First-principles data

Task: estimate the MACE-MPA-0 (machine-learned potential) result for FeGe2 [P4/mmm].
Answer: shear modulus (Hill average) 63.67 GPa, Young's modulus (Hill average) 165.5 GPa, elastic constant C11 196.4 GPa, elastic constant C12 92.57 GPa, elastic constant C13 98.86 GPa and elastic constant C33 289.2 GPa

Q: What does r²SCAN give for Al3As2Sb [P3m1] ((0001) in-plane biaxial strain of -1%)?
A: The lattice constant a is 4.080 Å, the lattice constant c is 20.49 Å, the density is 3.964 g/cm³, the mean distance to the nearest neighbour is 2.498 Å, the shortest distance from Sb to its first shell of neighbours is 2.581 Å and the longest distance from Sb to its first shell of neighbours is 2.666 Å.